Computed values

According to ωB97M-V//ωB97X-D3(BJ), the gas-phase oxygen transfer MoO2F2 + CO → MoOF2 + CO2 (remark: this method missed its lab check on activation energies) has an enthalpy barrier at 298 K with respect to the free reactants on the singlet potential energy surface of 122.1 kJ/mol.
At the PBE0-D3(BJ)//ωB97X-D3(BJ) level, vapor-phase SiCl2 insertion into a bond of GeCl4 producing GeCl3SiCl3 (remark: the same calculation in ωB97M-V missed its lab check on activation energies) shows an enthalpy barrier at 298 K with respect to the free reactants on the singlet potential energy surface of 15.0 kJ/mol.
At the PBE0-D3(BJ) level, the gas-phase reaction PH2Me → PH + CH4 (remark: not checked against measurements; the products need a change of spin) shows an enthalpy of activation at 298 K (one step) of 262.6 kJ/mol and an activation entropy ΔS‡ at T = 298 K and p = 1 bar for a single step of 16 J/(mol K).
At the CCSD(T)//ωB97X-D3(BJ) level, gas-phase silyl group transfer between SnCl2 and Si2H6 producing Sn(SiH3)Cl and SiH3Cl (remark: not checked against measurements; its basis overbinds saddles with such heavy atoms, so the barrier is probably too low) shows an enthalpy barrier at 298 K with respect to the free reactants on the singlet potential energy surface of 119.8 kJ/mol.
According to PBE0-D3(BJ), the gas-phase reaction MgEt2 + NH3 → MgEt(NH2) + C2H6 (remark: not checked against measurements; the barrier from the reactants' complex may be much higher) has an enthalpy of activation at 298 K (one step, relative to separated reactants) of -6.5 kJ/mol and a ΔS‡ (298 K, 1 bar), one step, relative to separated reactants of -144 J/(mol K).
According to r2SCAN-D4//PBE0-D3(BJ), the gas-phase reaction TaEt5 + H2S → TaEt4(SH) + C2H6 (remark: not checked against measurements; the barrier from the reactants' complex may be much higher) has an enthalpy of activation at 298 K (one step, relative to separated reactants) of 15.9 kJ/mol.
According to ωB97M-V//PBE0-D3(BJ), the gas-phase reaction In(iPr)3 → InH(iPr)2 + propene (remark: not checked against measurements) has an enthalpy of activation at 298 K (one step) of 138.8 kJ/mol, a single-step barrier height in Gibbs free energy at 298 K and 1 bar of 147 kJ/mol, a single-step barrier height in Gibbs free energy at 500 K and 1 bar of 152 kJ/mol and a single-step barrier height in Gibbs free energy at 700 K and 1 bar of 156 kJ/mol.
At the ωB97M-V//PBE0-D3(BJ) level, the gas-phase reaction Al(N(CH3)2)2(CH3) → AlH(N(CH3)2)(CH3) + CH3NCH2 (remark: this method missed its lab check on main-group barriers) shows an activation enthalpy at 298 K (one step) of 176.0 kJ/mol.
At the ωB97M-V//PBE0-D3(BJ) level, the gas-phase reaction Lu(OiPr)3 → Lu(OH)(OiPr)2 + propene (remark: not checked against measurements) shows an enthalpy of activation at 298 K (one step) of 274.2 kJ/mol, a single-step barrier height in Gibbs free energy at 298 K and 1 bar of 278 kJ/mol, a single-step barrier height in Gibbs free energy at 500 K and 1 bar of 281 kJ/mol and a single-step barrier height in Gibbs free energy at 700 K and 1 bar of 284 kJ/mol.
According to r2SCAN-D4//ωB97X-D3(BJ), the gas-phase reaction Ru(EtCp)(dmpd) + Si(OH)(NH2)3 → Ru(OSi(NH2)3)(EtCp) + Hdmpd (second reactant: a molecular model of a silanol on nitride; surface modeled: silicon nitride; Hdmpd: 2,4-dimethyl-1,3-pentadiene, dmpd: 2,4-dimethylpentadienyl) (remark: not checked against measurements; the saddle lies below the separated products; part of the path wasn't followed, so the barrier may be higher) has an enthalpy barrier at 298 K with respect to the free reactants on the singlet potential energy surface of 51.6 kJ/mol.
At the PBE0-D3(BJ) level, the gas-phase reaction SiH3(NHMe) → SiH2 + MeNH2 (remark: not checked against measurements; the saddle lies below the separated products) shows an enthalpy of activation at 298 K (one step) of 272.7 kJ/mol and an activation entropy ΔS‡ at T = 298 K and p = 1 bar for a single step of -5 J/(mol K).
At the ωB97M-V//PBE0-D3(BJ) in PySCF level, the gas-phase reaction Al(MeCp)(CH3)2 → AlH(CH3)2 + cyclo[C(CH2)CHCHCHCH] (remark: this method missed its lab check on main-group barriers; the saddle lies below the separated products; a bond opens before this saddle, over an unknown barrier) shows an activation enthalpy at 298 K (one step) of 191.2 kJ/mol.
According to PBE0-D3(BJ)//ωB97X-D3(BJ), the metathesis reaction Nb(CH3)3Cl2 + Si2H6 → NbH(CH3)3Cl + SiH3SiH2Cl in the gas phase (remark: not checked against measurements) has an enthalpy barrier at 298 K with respect to the free reactants on the singlet potential energy surface of 86.6 kJ/mol.
At the r2SCAN-D4//PBE0-D3(BJ) level, the gas-phase reaction ZnH(OiPr) → ZnH2 + Me2CO (remark: not checked against measurements) shows an enthalpy of activation at 298 K (one step) of 115.7 kJ/mol.
According to ωB97M(2)//PBE0-D3(BJ), the gas-phase reaction InH2(OMe) → InH + MeOH (remark: not checked against measurements) has an enthalpy of activation at 298 K (one step) of 184.6 kJ/mol.
According to CCSD(T)//ωB97X-D3(BJ), the homogeneous gas reaction of WOCl4 with CO yielding WCl4 and CO2 by transfer of an oxygen atom (remark: the same calculation in ωB97M-V missed its lab check on activation energies; part of the path wasn't followed, so the barrier may be higher; a far lower saddle may exist; strong spin-orbit coupling is left out; its basis overbinds saddles with such heavy atoms, so the barrier is probably too low) has an enthalpy barrier at 298 K with respect to the free reactants on the singlet potential energy surface of 170.3 kJ/mol.
At the r2SCAN-D4//PBE0-D3(BJ) level, the gas-phase reaction Al(C2H5)2(EtCp) → Al(cyclo[C(CH2CH2)CHCHCHCH])(C2H5) + C2H6 (remark: the same calculation in ωB97M-V missed its lab check on main-group barriers) shows an activation enthalpy at 298 K (one step) of 184.0 kJ/mol.
According to r2SCAN-D4//PBE0-D3(BJ), the gas-phase reaction Si(nPr)(OMe)3 + HF → Si(nPr)F(OMe)2 + MeOH (remark: not checked against measurements; the barrier from the reactants' complex may be much higher) has an enthalpy of activation at 298 K (one step, relative to separated reactants) of 37.9 kJ/mol.
According to ωB97M(2)//PBE0-D3(BJ), the gas-phase reaction Zr(NEt2)4 → ZrH(NEt2)3 + EtN=CHMe (remark: not checked against measurements; the saddle lies below the separated products) has an enthalpy of activation at 298 K (one step) of 161.4 kJ/mol.
According to PBE0-D3(BJ)//ωB97X-D3(BJ), the gas-phase protolysis Cu(iPr-amd) + CH3OH → Cu(CH3O) + HiPr-amd (HiPr-amd: N,N'-diisopropylacetamidine, iPr-amd: N,N'-diisopropylacetamidinate) (remark: the same calculation in ωB97M-V missed its lab check on activation energies; the saddle lies below the separated products) has an enthalpy barrier at 298 K with respect to the free reactants on the singlet potential energy surface of -99.8 kJ/mol.
According to ωB97M-V//ωB97X-D3(BJ), the metathesis reaction SiCl(CH3)3 + AlH3 → SiHCl(CH3)2 + AlH2(CH3) in the gas phase (remark: not checked against measurements) has an enthalpy barrier at 298 K with respect to the free reactants on the singlet potential energy surface of 94.0 kJ/mol.
According to ωB97M-V//PBE0-D3(BJ), the gas-phase reaction SiH3OCH(CH2N(CH3)2)(CH3) → Hdmap + SiH2 (Hdmap: 1-dimethylamino-2-propanol) (remark: this method missed its lab check on main-group barriers; the saddle lies below the separated products) has an activation enthalpy at 298 K (one step) of 265.8 kJ/mol.
According to ωB97M(2)//PBE0-D3(BJ), the gas-phase reaction TiCp2(NMe2)2 → TiCp2H(NMe2) + MeN=CH2 (remark: not checked against measurements) has an enthalpy of activation at 298 K (one step) of 200.0 kJ/mol.
At the r2SCAN-D4//ωB97X-D3(BJ) level, gas-phase silyl group transfer between TaF5 and SiH4 producing Ta(SiH3)F4 and HF (remark: not checked against measurements; the saddle lies below the separated products) shows an enthalpy barrier at 298 K with respect to the free reactants on the singlet potential energy surface of 174.2 kJ/mol.